Calculated properties

- BaScZn4 [Pmmm]: SOGGA11 average DOS within approximately ±0.2 eV of the Fermi level 0.792 states/eV per atom
- Ga3SbN2 [Cmc21]: PBEsol calculated bandgap 0.60 eV
- ZrPd2Al [Immm]: PET-OMAD-S (machine-learned potential) highest zone-center phonon frequency of the computed cell 258.5 cm-1
- Ba2Sr2Li3AgAs4 [Imm2]: PBEsol hole effective mass mh* harmonically averaged over directions 0.389 m0, Hill-averaged shear modulus GH 32.23 GPa, E_VRH 77.64 GPa, highest zone-center phonon frequency of the computed cell 412.9 cm-1, alloy formation enthalpy from the Imm2 parent compounds Ba4Li3AgAs4 and Sr4Li3AgAs4 7.856 meV/atom, Poisson's ratio from the Hill-averaged bulk and shear moduli 0.204
- PtSnS2Se [C2/m]: HSE06 (remark: doubtful: it includes the strain energy of another functional's geometry) enthalpy of formation -0.43 eV/atom
- Zr3Ti3Ge2As [P-62m], (0001) plane strained biaxially by +1%: PET-MAD-S 1.6 (machine-learned potential) cell volume per atom 18.3 Å^3/atom
- BaCu2GeS3Se [P1], (100) plane strained biaxially by +2%: r²SCAN+D3(BJ) cell volume per atom 23.0 Å^3/atom
- B2 PdAl: HSE06 average DOS within approximately ±0.2 eV of the Fermi level 0.241 states/eV per atom, ⟨vF⟩ 13.63 10⁵ m/s
- CdInGaSe2Te2 [C2], under 4 GPa pressure: r2SCAN a 8.305 angstrom, lattice parameter b 11.11 angstrom, lattice parameter c 5.950 angstrom, crystallographic density Dx 5.925 g/cc, average nearest-neighbor distance 2.514 angstrom, d_min(In–first shell) 2.579 angstrom
- ZrVAg [P4/nmm]: PBEsol phonon-limited basal-plane resistivity at 300 K 32.52 micro-ohm cm, c-axis resistivity due to electron-phonon scattering at 300 K 60.21 micro-ohm cm, electron-phonon coupling strength λ 0.620, electron mean free path at 300 K 4.074 nm
- TiNbMoCu [F-43m]: PBEsol (remark: without LO-TO splitting) highest optical phonon frequency at Γ 237 cm-1
- PbHg2ZnSe4 [Pm]: BEEF-vdW cell volume per atom 31.4 Å^3/atom
- SrMgZnGa2 [I-4m2], (110) plane strained biaxially by +1.5%: mBEEF average DOS within approximately ±0.2 eV of the Fermi level 0.420 states/eV per atom, strain energy 2.825 meV/atom, average in-plane normal stress (+ tensile, − compressive) 1.151 GPa
- PCl3 [P63]: r²SCAN+D3(BJ) (remark: doubtful) hole effective mass mh* harmonically averaged over directions 2.985 m0
- Pt2PdSn [Pmmm], same cell size and shape as Pt2PdAl: PBEsol intrinsic resistivity at 300 K 20.3 micro-ohm cm
- ordered NaRbS0.5Se0.5 [P4mm]: HSE06 calculated bandgap 2.21 eV